Computed values

Task: estimate the r2SCAN+U result for BiNiTaO$_{6}$ [#102].
Answer: average spin moment per Ni atom including induced moments 2 μB

Q: What does r2SCAN meta-GGA give for ScWMn$_{4}$ [#216]?
A: The average spin moment per Mn atom including induced moments is 2.22 μB.

Q: What does r2SCAN meta-GGA give for NaLi$_{6}$IrO$_{6}$ [#12]?
A: The average spin moment per Ir atom including induced moments is 2 μB.

Task: estimate the r2SCAN meta-GGA result for Ra$_{2}$OsO$_{4}$ [#139].
Answer: average spin moment per Os atom including induced moments 1.68 μB